Computed values

Compound & Symmetry & Case & Method & Remark & Result \\
\hline
zirconium nitride & Fm$\bar{3}$m, No. 225 & under uniaxial strain perpendicular to (110), in-plane lattice parameters fixed & r²SCAN & past the first instability in r2SCAN & volume change (at 18% tensile strain) 18.0 %; volume change (at 21% tensile strain) 21.0 %; volume change (at 24% tensile strain) 24.0 %; volume change (at 27% tensile strain) 27.0 %; volume change (at 30% tensile strain) 30.0 %; volume change (at 33% tensile strain) 33.0 % \\
BaZrO3 & Pm-3m & cubic perovskite structure, in tension along [111], other stresses relaxed & r²SCAN & past the first instability in r2SCAN & volume change (at 37.5% tensile strain) 20.6 %; volume change (at 40% tensile strain) 22.3 %; volume change (at 42.5% tensile strain) 24.1 %; volume change (at 45% tensile strain) 26.0 %; volume change (at 47.5% tensile strain) 27.9 %; volume change (at 50% tensile strain) 29.8 % \\
CuBe & Pm-3m & in shear on (110) along [1-11], other stresses relaxed & r²SCAN & - & volume change (at 1.4% shear strain) 0.0 %; volume change (at 3.5% shear strain) 0.0 %; volume change (at 7% shear strain) 0.2 %; volume change (at 10.5% shear strain) 0.3 %; volume change (at 12.2% shear strain) 0.5 %; volume change (at 14% shear strain) 0.6 % \\
silicon carbide & F$\bar{4}$3m, No. 216 & under equibiaxial tensile strain in the (111) plane, relaxed along the normal & r²SCAN & - & volume change (at 12% biaxial strain) 23.3 %; volume change (at 14% biaxial strain) 27.5 %; volume change (at 16% biaxial strain) 31.8 %; volume change (at 18% biaxial strain) 36.1 %; volume change (at 20% biaxial strain) 40.5 %; volume change (at 22% biaxial strain) 45.0 % \\
cobalt & Fm$\bar{3}$m, No. 225 & tensile loading in the [111] direction, uniaxial stress state & PBEsol & past the first instability in PBEsol & volume change (at 27.5% tensile strain) 19.7 %; volume change (at 30% tensile strain) 21.7 %; volume change (at 32.5% tensile strain) 23.6 % \\
pentamolybdenum trisilicide & I4/mcm, No. 140 & W$_5$Si$_3$-type, (010)[001] shear, other stress components relaxed & r²SCAN & - & volume change (at 21% shear strain) 1.7 %; volume change (at 24.5% shear strain) 2.2 %; volume change (at 28% shear strain) 2.7 %; volume change (at 31.5% shear strain) 3.0 % \\
platinum dialuminide & Fm$\bar{3}$m, No. 225 & fluorite-type structure, at 2 GPa hydrostatic tension, shear on (001) along [110] with other stresses relaxed, stress and strain relative to the dilated state & r²SCAN & - & volume change (at 1.4% shear strain) 0.0 %; volume change (at 3.5% shear strain) 0.0 %; volume change (at 7% shear strain) -0.1 %; volume change (at 10.5% shear strain) -0.1 % \\
CeO2 & Fm-3m & fluorite-type structure, in shear on (001) along [100], other stresses relaxed & r²SCAN & past the first instability in r2SCAN & volume change (at 28% shear strain) 5.7 %; volume change (at 31.5% shear strain) 7.2 %; volume change (at 35% shear strain) 8.9 %; volume change (at 38.5% shear strain) 10.7 %; volume change (at 42% shear strain) 12.6 %; volume change (at 45.5% shear strain) 14.7 % \\
TiAl & P4/mmm & L10 structure, in shear on (111) along [1-10], other stresses relaxed & r²SCAN & run without spin, though a magnetic state lies lower at the highest stress & volume change (at 1.4% shear strain) 0.0 %; volume change (at 3.5% shear strain) 0.0 %; volume change (at 7% shear strain) 0.0 %; volume change (at 10.5% shear strain) 0.1 %; volume change (at 14% shear strain) 0.2 %; volume change (at 17.5% shear strain) 0.4 % \\
GaAs & F-43m & ordered alloy with Al on 1 of 8 Ga sites, neutral Ga7AlAs8 cell of symmetry F-43m, in shear on (111) along [11-2], other stresses relaxed & r²SCAN & - & volume change (at 21% shear strain) -0.9 %; volume change (at 24.5% shear strain) -1.3 %; volume change (at 28% shear strain) -1.8 %; volume change (at 31.5% shear strain) -2.4 %; volume change (at 35% shear strain) -3.1 %; volume change (at 38.5% shear strain) -4.0 % \\
RuSi & Pm-3m & under a constant hydrostatic tension of 2 GPa, in tension along [111], other stresses relaxed, stress and strain counted from the hydrostatic state & r²SCAN & past the first instability in r2SCAN & volume change (at 22.5% tensile strain) 9.1 %; volume change (at 25% tensile strain) 10.1 %; volume change (at 27.5% tensile strain) 11.0 %; volume change (at 30% tensile strain) 12.0 %; volume change (at 32.5% tensile strain) 12.9 % \\
scandium trialuminide & Pm$\bar{3}$m, No. 221 & L1₂, sheared along [001] on (110), normal and other shear stresses relaxed & r²SCAN & past the first instability in r2SCAN & volume change (at 24.5% shear strain) 7.1 %; volume change (at 28% shear strain) 9.2 %; volume change (at 31.5% shear strain) 11.7 %; volume change (at 35% shear strain) 14.6 %; volume change (at 38.5% shear strain) 17.9 % \\
TiAl3 & I4/mmm & D022 structure, in tension along [100], other stresses relaxed & r²SCAN & - & volume change (at 13.1% tensile strain) 6.6 %; volume change (at 13.8% tensile strain) 3.6 %; volume change (at 15% tensile strain) 2.7 % \\
hafnium & P6$_3$/mmc, No. 194 & shear plane (0001), shear direction [1$\bar{1}$00], remaining stresses zero & r²SCAN & - & volume change (at 1.4% shear strain) 0.0 %; volume change (at 3.5% shear strain) 0.0 %; volume change (at 7% shear strain) 0.0 %; volume change (at 10.5% shear strain) -0.1 %; volume change (at 12.2% shear strain) -0.2 %; volume change (at 14% shear strain) -0.2 % \\
disilicon dinitride oxide & Cmc2$_1$, No. 36 & sinoite-type structure with c < b < a, uniaxial tensile loading along [100], all other stress components relaxed to zero & r²SCAN & - & volume change (at 15% tensile strain) 6.8 %; volume change (at 17.5% tensile strain) 7.8 %; volume change (at 20% tensile strain) 8.7 %; volume change (at 22.5% tensile strain) 9.8 %; volume change (at 25% tensile strain) 10.7 %; volume change (at 27.5% tensile strain) 11.9 % \\
molybdenum disilicide & P6$_2$22, No. 180 & C40 crystal, stretched in the [10$\bar{1}$0] direction, cell otherwise free to relax & r²SCAN & treated as a metal, though r2SCAN gives it a small gap & volume change (at 1% tensile strain) 0.6 %; volume change (at 2.5% tensile strain) 1.6 %; volume change (at 5% tensile strain) 3.2 %; volume change (at 7.5% tensile strain) 4.7 %; volume change (at 10% tensile strain) 6.2 %; volume change (at 12.5% tensile strain) 7.6 % \\
titanium nitride & Fm$\bar{3}$m, No. 225 & ordered alloy with Si on 1 of 8 Ti sites, neutral Ti7SiN8 cell of symmetry Fm-3m, in tension along [100], other stresses relaxed & r²SCAN & past the peak, where the crystal may have given way & volume change (at 14.1% tensile strain) 9.0 % \\
germanium & Fd$\bar{3}$m, No. 227 & ordered alloy with P on 1 of 16 Ge sites, electrically neutral F$\bar{4}$3m cell of Ge$_{15}$P, shear loading along [11$\bar{2}$] on (111), fully relaxed apart from the imposed shear & r²SCAN & - & volume change (at 1.4% shear strain) 0.1 %; volume change (at 3.5% shear strain) 0.1 %; volume change (at 7% shear strain) -0.2 %; volume change (at 10.5% shear strain) -0.6 %; volume change (at 14% shear strain) -1.0 %; volume change (at 17.5% shear strain) -1.3 % \\
Ru & P63/mmc & in shear on (0001) along [2-1-10], other stresses relaxed & r²SCAN & past the first instability in r2SCAN & volume change (at 21% shear strain) 2.0 % \\
diplatinum silicide & I4/mmm, No. 139 & shear plane (010), shear direction [100], remaining stresses zero & r²SCAN & - & volume change (at 1.4% shear strain) 0.0 %; volume change (at 2.4% shear strain) 0.0 %; volume change (at 3% shear strain) 0.1 %; volume change (at 3.5% shear strain) 0.1 %; volume change (at 3.9% shear strain) 0.1 % \\
boron nitride & P6$_3$mc, No. 186 & wurtzite, uniaxial tension along [2$\bar{1}$$\bar{1}$0], all other stress components relaxed & r²SCAN & - & volume change (at 1% tensile strain) 0.8 %; volume change (at 2.5% tensile strain) 2.0 %; volume change (at 5% tensile strain) 4.1 %; volume change (at 7.5% tensile strain) 6.1 %; volume change (at 10% tensile strain) 8.1 %; volume change (at 12.5% tensile strain) 10.1 % \\
silica & P4$_2$/mnm, No. 136 & rutile-type, tension parallel to [100] (other stress components fully relaxed) & r²SCAN & - & volume change (at 1% tensile strain) 0.5 %; volume change (at 2.5% tensile strain) 1.2 %; volume change (at 5% tensile strain) 2.4 %; volume change (at 7.5% tensile strain) 3.8 %; volume change (at 10% tensile strain) 5.4 % \\
indium phosphide & F$\bar{4}$3m, No. 216 & ordered alloy with Cd on 1 of 8 In sites, electrically neutral F$\bar{4}$3m cell of In$_7$CdP$_8$, shear loading along [11$\bar{2}$] on (111), fully relaxed apart from the imposed shear & r²SCAN & - & volume change (at 42% shear strain) -6.1 %; volume change (at 45.5% shear strain) -7.2 % \\
calcium oxide & Fm$\bar{3}$m, No. 225 & shear plane (110), shear direction [1$\bar{1}$0], remaining stresses zero & r²SCAN & - & volume change (at 1.4% shear strain) 0.0 %; volume change (at 3.5% shear strain) 0.2 %; volume change (at 7% shear strain) 0.8 %; volume change (at 10.5% shear strain) 1.8 % \\